Computed values

Within HSE, N on O's site near the interface of monoclinic HfO2(001) on amorphous SiO2 (0.5 Å on the HfO2 (monoclinic) side of interface 2, site bonded to 2 hafnium and 1 silicon atoms) (remark: one site in one model; this method missed its lab check) is found to have a 0/-1 transition energy with respect to the valence-band top of monoclinic HfO2 of 2.14 eV, a depth of the (0/-1) transition level below the m-HfO2 conduction-band edge of 3.54 eV, a trap energy E_T − E_V for the 0/-1 transition, with respect to the a-SiO2 valence band of 2.75 eV and a (0/-1) charge transition level below the CBM of amorphous SiO2 of 4.72 eV.